Computed values

Ba3 Hf1 O9 Ti2 [Amm2] was studied in WC, where its calculated widest band gap in the vicinity of the Fermi level equals 2.558 eV and its calculated occupied-unoccupied gap equals 2.558 eV.